W3Cu2Al4 (C2/m) | r²SCAN | mean distance from W to its 14 nearest neighbours 2.800 Å